Computed values

acid hydrolysis of the Ge–O bond in the GeO2 cluster model Ge(OGeH3)(OH)2-OGeH3 by aqueous H3O⁺, explicit solvation by 3 further H2O, 1 mol dm⁻³ etchant, by an associative mechanism by PBE0-D3(BJ)/SMD//B3LYP-D4 (remark: this method missed its lab check; the change with temperature is unreliable; probably too high, as the hydronium must stay beside the bond) -> log₁₀(k_TST/s⁻¹) per bond (80 °C, [etchant] = 1 M) 4.2, log₁₀(k_TST/s⁻¹) per bond (160 °C, [etchant] = 1 M) 3.7
SiO2 on 4H-SiC(1-100), Si atom (bonded to 4 C at 1.88 to 1.91 Å; 3.7 Å from the defect's centre; 1.9 Å into the 4H-SiC from the interface) at interstitial H (charge -1; 5.5 Å into the 4H-SiC from the interface) in a stack by HSE06 ΔSCF (remark: atoms' shifts narrowly missed their lab check; one small model of the interface; the frozen core made Si's shifts 12% too large in test molecules) -> shift in the silicon 2p core-electron binding energy from its mean inside the pristine 4H-SiC -0.17 eV
NH2-terminated α-cristobalite SiO2(101) (4.9 NH2/nm²), O atom (in CHO; bonded to C, and to Si of the surface) of reacted CO (turned into CH2NO (with NH2 from the slab, on Si)), adsorbed at a surface density of 0.61 × 10¹⁴ per cm² by HSE06 ΔSCF on r2SCAN+rVV10 geometries (remark: its lab check passed, but had no case like this; one of several forms of this termination; the surface is metastable, as it has a lower form; other products may be lower) -> binding energy Eb of the oxygen 1s level with respect to the vacuum level of the surface without adsorbates (calibrated to one measured line) 537.40 eV, O 1s relative binding energy (substrate line set to zero) 1.10 eV
F_i in amorphous InGaZnO4 generated with a cooling rate of 270 K/ps, q = -1, fluoride, d(F–Ga) = 1.97 Å, d(F–In) = 2.18 Å by r2SCAN meta-GGA (remark: a learned potential made the glass) -> ω_max of the defect (harmonic, host fixed) 423 1/cm, Bader effective charge of that F -0.81 e
reaction AlH3(N(CH3)3)* → AlH3* + N(CH3)3* on Al-terminated RuAl(100) precovered with 2.5 (EtCp) per nm², periodic surface cell of 1.61 square nanometres by harmonic transition-state theory on optB88-vdW//rev-vdW-DF2 (remark: the same calculation in rev-vdW-DF2 missed its lab check on clean surfaces' barriers; the layer rearranges into a higher form than its reference, and a lower one may exist; the barrier may be too high, as the path starts above the reactants' lowest state; the search may have missed a lower arrangement of the layer; only an estimate, as no saddle converged; may be too fast, as any rise to the separated fragments isn't counted) -> log10 k_fwd (s⁻¹) at 200 °C 7.7, log10 k_fwd (s⁻¹) at 300 °C 8.7, log10 k_fwd (s⁻¹) at 400 °C 9.5
cluster of 6 Fe atoms on a single layer of 1T-HfS2 by r2SCAN+rVV10 (remark: this method missed its lab check; reactions weren't searched for, so a lower one may exist) -> energy of a surface-bond-breaking form relative to the ground-state intact form -0.78 eV
bare, unpassivated amorphous HfO2, surface Hf atom (bonded to 5 O, and to S of the adsorbate; 1.7 Å below the adsorbate-free surface's top heavy atom) beside reacted EtSH (split into C2H5S (on Hf) and H (on O)), adsorbed at a surface density of 0.84 × 10¹⁴ per cm² by PBEsol ΔSCF on r2SCAN+rVV10 geometries (remark: its lab check passed, but had no case like this; one small patch, and a learned potential made the glass; its calibration, in a metal, may not carry over; other products may be lower; less sure for a transition metal in a compound) -> binding energy Eb of the hafnium 4f7/2 level with respect to the vacuum level of the surface without adsorbates (calibrated to one measured line) 21.25 eV
Ru(0001) (clean), band of the symmetric Ru-C stretch of CH3 bonded to three Ru (one mode per cell) at the reacting site after the step InMe3 → InMe2* + Me*, slab model with a cell area of 1.0 nm² by r2SCAN+rVV10 (remark: not checked against measurements; the product may have lower forms) -> per-cell infrared absorption intensity for light polarized normal to the surface 0.2 km/mol
gaseous Hf(NMe2)3(OEt), name: tris(dimethylamido)(ethoxo)hafnium by G0W0@ωB97X-D3(BJ)//ωB97X-D3(BJ) (remark: not checked against measurements) -> BE of occupied level 1 (levels counted from the highest, degeneracies grouped) 8.0 eV, BE of occupied level 2 (levels counted from the highest, degeneracies grouped) 8.2 eV, BE of occupied level 3 (levels counted from the highest, degeneracies grouped) 10.1 eV, BE of occupied level 4 (levels counted from the highest, degeneracies grouped) 11.1 eV, BE of occupied level 5 (levels counted from the highest, degeneracies grouped) 12.8 eV, BE of occupied level 6 (levels counted from the highest, degeneracies grouped) 13.2 eV
substitutional nitrogen impurity (N_O) in amorphous In-Ga-Zn-O of composition In:Ga:Zn = 1:2:1, mean of the values at the individual sites by HSE06 hybrid DFT (remark: a learned potential made the glass; not checked against measurements, and a related check on crystals missed; a single hole may be bound too weakly) -> effective correlation energy U 0.04 eV
wurtzite ZnO (space group P63mc), lead replacing zinc, charge +1, spin 1/2, about C3v symmetry, nucleus: Zn with 4 O at 1.94 to 2.00 Å, 3.34 Å from the atom with the most spin, mean of 6 alike by PBEsol on HSE06 geometries (remark: the isotropic part lacks core polarization) -> isotropic part of the zinc-67 hyperfine coupling -1.60 MHz, ⁶⁷Zn anisotropic hyperfine constant b (A∥ = a + 2b) 0.30 MHz
C (space group Fd-3m), Mg on C's site, net spin 3 μB at charge +1 and 2 μB at charge 0 by r2SCAN meta-GGA (remark: such energies were too low in their lab check) -> vertical luminescence energy for conduction-band electron capture, initial defect charge +1 3.44 eV, vertical photoionisation energy for electron release from charge state 0 3.59 eV, vertical optical emission energy, defect to valence band, charge 0 before capture 0.76 eV, vertical optical transition energy for hole ionization at q = +1 0.92 eV
gaseous InH2, name: indium dihydride by G0W0@ωB97X-D3(BJ)//ωB97X-D3(BJ) (remark: not checked against measurements) -> BE of occupied level 7 (levels counted from the highest, degeneracies grouped) 25.0 eV
tetragonal ordered Ga0.5Al0.5Sb (space group P-4m2), molybdenum replacing aluminum, ordered phase of the alloy by HSE06 hybrid DFT -> most positive thermodynamically stable charge state 1 e, lowest stable net charge -1 e
the gas-phase dissociative ionization e⁻ + CoCp(py) → Co(py) + Cp⁺ + 2 e⁻, py: pyridine by B2GP-PLYP-D3(BJ)//ωB97X-D3(BJ) (remark: not checked against measurements) -> thermochemical onset at 0 K 12.21 eV
gas-phase reaction between VOCl3 and BCl3 yielding the addition product V(BCl2O)Cl4 by ωB97X-D3(BJ) -> Hirshfeld charge on V in the product 0.41 e, Hirshfeld charge on B in the product 0.22 e
hexagonal GaN, interstitial nitrogen next to silicon replacing gallium, charge +1, spin 1/2, about Cs symmetry, nucleus: N with 4 Ga at 1.92 to 1.95 Å, 2.85 Å from the atom with the most spin, mean of 2 alike by r2SCAN on HSE06 geometries -> e²Qq/h (¹⁴N) -0.64 MHz, local spin population from Voronoi analysis 0.023 electrons
a 5-atom In cluster on monolayer MoSe2, unreacted with the surface by DFT (PBEsol) (remark: the same calculation in r2SCAN+rVV10 missed its lab check; a larger cell may hold a lower, longer shape) -> heaped or upright minus flat-lying energy difference -0.01 eV
uncoated hexagonal La2O3 (0001), ordered monolayer of the carboxylic acid C7H6O2 (R-COOH → RCOO* + H*, R = phenyl, H* on a surface anion), 4.99 molecules/nm², 2 per cell by BEEF-vdW on rev-vdW-DF2 geometries (remark: not checked against measurements; includes a rearrangement of the surface) -> SAM formation energy per molecule vs the unfunctionalized surface and gas-phase precursor (negative if exothermic) -1.65 eV
bare In0.5Ga0.5As (110) substrate, C atom (bonded to 3 H and C; one of 2 alike) of intact adsorbed iPrOH, adsorbed at a surface density of 0.69 × 10¹⁴ per cm² by HSE06 ΔSCF on r2SCAN+rVV10 geometries (remark: its lab check passed, but had no case like this; the alloy is an ordered stand-in) -> binding energy Eb of the carbon 1s level with respect to the vacuum level of the surface without adsorbates (calibrated to one measured line) 290.17 eV
monolayer PtS2 on a polar monolayer of α-In2Se3-type Al2Te3, 2×2 on √3×√3 cells, rotated by 30°, the polar layer strained to fit, as the polar layer's dipole switches from away from PtS2 to toward it by rev-vdW-DF2 (remark: not checked against measurements; rough, as the gap is nearly or fully closed; sensitive to the choice of valence shells) -> change in areal energy density 0.40 meV/Å^2
H3PO4-promoted aqueous hydrolysis of the Si-H bond of the native-oxide-on-silicon model cluster Si(OSiH3)2(SiH3)-H, 3 extra explicit H2O, [etchant] = 1 M, associative alternative to the lowest pathway found by ωB97M-V/C-PCM//B3LYP-D4 (remark: this method missed its lab check) -> largest free energy barrier at 25 °C measured from the reactants or any preceding minimum 109.2 kJ/mol
InAlP2 (P-4m2) with Te on 1.56% of the P sites (3.4×10²⁰ cm⁻³), ordered alloy, periodic array of neutral dopants, at the undoped r2SCAN lattice, no spin-orbit coupling by r2SCAN meta-GGA (remark: not checked against measurements; the sampled k-points may miss some valleys) -> Fermi energy measured from the bottom of the conduction band in the dopant-free host with as many added electrons and a uniform neutralizing background 0.182 eV
sapphire (Al2O3), vacancy on the oxygen sublattice next to germanium replacing aluminum, total magnetic moment 1 μB for q = 0 and 0 μB for q = -1 by HSE06 + one-dimensional multiphonon theory (remark: depends on where the coupling is taken; such values missed their lab check badly, and real capture can be far faster) -> direct nonradiative multiphonon electron capture cross section at T = 300 K, initial charge state 0 4.3e-16 cm², direct nonradiative multiphonon electron capture cross section at T = 150 K, initial charge state 0 4.4e-16 cm², direct nonradiative multiphonon electron capture cross section at T = 450 K, initial charge state 0 5.3e-16 cm², direct multiphonon electron capture coefficient at 300 K for the defect in charge state 0 8.1e-09 cm³/s, activation energy of the electron capture cross-section near 300 K, charge state 0 0.01 eV
HfSiO4 (amorphous), reaction Hf-O + H2S → Hf-SH + H-O of one molecule with one Hf-O bond, minimum from a search over such bonds by r2SCAN+rVV10 (remark: barely checked against measurements; a learned potential made the glass; probably about 0.2 eV too low, to judge by coupled cluster on molecules; the search is unsure in glasses with a metal; the attacked bond doesn't fully break; a higher saddle may lie on the way) -> transition-state energy relative to the gas-phase molecule and pristine glass -0.35 eV
cubic AlIr (space group Pm-3m), vacancy-mediated yttrium diffusion, substituting for Ir, as a complex with a vacant Ir site by PBEsol on r2SCAN geometries (remark: not checked against measurements; an upper bound; activation energies built on it missed their lab check) -> migration energy for three-dimensional diffusion 4.17 eV, maximum saddle-point energy of the dopant-moving jumps, with the lowest dopant–vacancy pair as zero 1.42 eV
ZrSiO4 (space group I41/amd), La on Zr's site next to La on Zr's site, charge -1, spin 1/2, about Cs symmetry, nucleus: La with 8 O at 2.29 to 2.53 Å, part of the defect, 2.41 Å from the atom with the most spin by HSE06 hybrid DFT (remark: the isotropic part lacks core polarization) -> isotropic hyperfine constant a_iso of ¹³⁹La -44.4 MHz, anisotropic ¹³⁹La hyperfine coupling constant b (A∥ = a + 2b) 52.4 MHz
CH2CH2NCH2 adsorbed on the (10-11) facet of Ni2Al3 with Al as the terminating layer by rev-vdW-DF2 -> ΔΦ_ads at an area of 1.21 nm² per adsorbate -0.17 eV, highest harmonic vibrational frequency of the adsorbate 2942 1/cm
W_3 cluster on the clean IrO2(110) surface, most favorable adsorption geometry found, cluster unreacted with the surface by r2SCAN+rVV10 (remark: this method missed its lab check; may include a change of the surface itself; rests on an intact structure that is metastable against reacting with the surface; the thin slab distorts) -> energy released per atom when isolated adatoms aggregate into the cluster (positive if exothermic) 0.27 eV, binding energy of one atom to the rest of the adsorbed cluster, relative to an isolated adatom (positive if bound) -0.07 eV, E_form per atom (vs. bulk metal) 1.21 eV, per-atom atomisation energy of the adsorbed cluster into gas-phase atoms, leaving the clean slab 7.15 eV
SrTiO3 (perovskite, 8 f.u. cell, 6 Ca in place of Sr, 6 Hf in place of Ti), one special quasirandom structure, stress-free, space group P1 by r2SCAN+rVV10 (remark: not checked against measurements) -> CN_eff(Ca) 6.9, largest deviation of Ca from its ideal lattice site 0.32 Å, average length of the bonds to hafnium 2.072 Å, minimum bond length around Hf 2.041 Å, CN_eff(Hf) 6, largest deviation of Hf from its ideal lattice site 0.05 Å
amorphous indium gallium zinc oxide with an atomic ratio of In:Ga:Zn = 3:2:1, O atom (bonded to 1 In and 2 Ga; to 1 In, 1 Ga and 1 Zn without the defect; 3.60 Å from the defect) at an O vacancy with one H 3.5 Å away (charge -1; as H on metal; the missing O was bonded to 1 Ga and 3 Zn; the metals nearest to the vacant site are Zn at 1.5 Å, Ga at 1.7 Å, Zn at 2.0 Å, In at 3.3 Å and Ga at 3.5 Å) by r2SCAN meta-GGA (remark: not checked against measurements; a learned potential made the glass; metals trap two of the electrons, and in HSE06 such forms are almost never as stable as charge +1; without the cell's charged background, about 0.2 eV higher per unit of positive charge; with the core hole its sign may differ) -> initial-state O 1s core-level binding energy shift relative to the O average in the defect-free film 0.05 eV, initial-state O 1s core-level binding energy shift relative to the same atom in the defect-free structure 0.37 eV
orthorhombic Si2N2O (space group Cmc21), nitrogen antisite on the oxygen site next to aluminum replacing silicon, charge 0, spin 1, about C1 symmetry, nucleus: Al with 4 N at 1.78 to 1.88 Å, part of the defect, 1.88 Å from the atom with the most spin by DD-PBE0 on HSE06 geometries (remark: the isotropic part lacks core polarization) -> ²⁷Al Fermi contact coupling A_iso -20.3 MHz, axial part b of the aluminum-27 hyperfine interaction (A∥ = A_iso + 2b) 1.15 MHz